Calculations on C10H22MnN4O16P4 in P-1 (under an applied pressure of 5 GPa) with rev-vdW-DF2+U yield a calculated VBM–CBM gap of 3.48 eV.
With GW (G0W0@r2SCAN), we obtain for PdO2F2 in P-1 (under an applied pressure of 0.5 GPa) a calculated VBM–CBM gap of 2.61 eV.
With HSE06+D3, we obtain for CS2 in Pa-3 (+1.6% biaxial strain in the (001) plane) a calculated VBM–CBM gap of 4.39 eV.
Calculations on PtCu3Al3 in R3m with GGA-PBEsol yield a calculated VBM–CBM gap of 0.00 eV.
Calculations on Na2AgAuTe2 in Amm2 with HSE (remark: doubtful) yield a calculated VBM–CBM gap of 0.22 eV.
Calculations on C10H4Br2N4S4 in P21/c (at 3 GPa) with DD-RSH-CAM yield a calculated VBM–CBM gap of 2.55 eV.
Calculations on Ca2VO4 in I-42d (alternating spin-up and spin-down (001) planes) with HSE yield a calculated VBM–CBM gap of 2.88 eV.
Calculations on hexagonal W2N3 (ε_[0001] = +1.2%, uniaxial) with HSE06+D3(BJ) yield a calculated VBM–CBM gap of 0.00 eV.
Calculations on SrNiRuGe2 in I-4m2 with WC yield a calculated VBM–CBM gap of 0.00 eV.
Calculations on AuIn3As2Se2 in P-4m2 with SG4 yield a calculated VBM–CBM gap of 0.00 eV.
With HSE, we obtain for NbW2Mo8 in C2/m a calculated VBM–CBM gap of 0.00 eV.
In the lab, unstrained BN (h-BN, P63/mmc) shows a band gap of 6.1 eV. Calculations on hexagonal BN (-3% isotropic strain within the (0001) plane) with HSE06@PBE yield a calculated VBM–CBM gap of 5.06 eV.
Calculations on ZrTi3B2 in Cm with HSE yield a calculated VBM–CBM gap of 0.00 eV.
Calculations on KNCO in R3m with HSE yield a calculated VBM–CBM gap of 5.78 eV.
Calculations on TlNiAlF6 in P312 with DD-RSH-CAM yield a calculated VBM–CBM gap of 8.69 eV.
Calculations on Mo2VSi2 in P4/mbm (+2.4% isotropic strain within the (001) plane) with r²SCAN yield a calculated VBM–CBM gap of 0.00 eV.
In the lab, unstrained SnS2 (berndtite, P-3m1) shows a band gap of 2.1 eV. Calculations on SnS2 in P21/c (-3% biaxial strain in the (100) plane) with r2SCAN+D3(BJ) yield a calculated VBM–CBM gap of 2.17 eV.
With PBEsol+DMFT, we obtain for Ca3HfTiMnO9 in P3m1 a calculated VBM–CBM gap of 2.27 eV.
Calculations on CuAuBi2Te6 in Cm (ε_[001] = +2.4%, uniaxial) with TASK yield a calculated VBM–CBM gap of 0.36 eV.
With WC, we obtain for InAl5As3P3 in P3m1 a calculated VBM–CBM gap of 0.60 eV.
With GGA-PBEsol, we obtain for InGa3PAs3 in P3m1 a calculated VBM–CBM gap of 0.00 eV.
Calculations on Rb2O8IBr in I-4m2 (under an applied pressure of 10 GPa) with HSEsol yield a calculated VBM–CBM gap of 4.64 eV.
Calculations on Yb2O2S in P-3m1 with DD-PBE0 (remark: 4f levels left out) yield a calculated VBM–CBM gap of 4.44 eV.
With HSE12s+SOC, we obtain for W2Ir3Ru3 in P-3m1 (at the lattice parameters of Nb2Ir3Ru3) a calculated VBM–CBM gap of 0.00 eV.
Measurements on unstrained In2S3 (β, I41/amd) find a band gap of 2.0 eV. Calculations on In2S3 in Cc (ε_[010] = -4.5%, uniaxial) with CAM-B3LYP yield a calculated VBM–CBM gap of 5.37 eV.
Calculations on Cd3GeO4 in P1 with PBEsol+D3(BJ) yield a calculated VBM–CBM gap of 1.42 eV.
With HSE, we obtain for K2RbAsF6 in Fm-3m a calculated VBM–CBM gap of 5.00 eV.
Calculations on FeIr6Al in P4/mmm (120° magnetic spiral) with LDA yield a calculated VBM–CBM gap of 0.00 eV.
With TPSS, we obtain for ScSbS in P4/nmm (ε_[001] = +4.5%, uniaxial) a calculated VBM–CBM gap of 0.00 eV.
Calculations on Hf3TiO8 in Cmmm with GW (G0W0@r2SCAN) yield a calculated VBM–CBM gap of 3.17 eV.
Calculations on Au6In5Bi in R32 with HSE12 yield a calculated VBM–CBM gap of 0.00 eV.
Calculations on C16H8F6O6S2 in P-1 (under an applied pressure of 1.5 GPa) with HSE06+D3 yield a calculated VBM–CBM gap of 2.59 eV.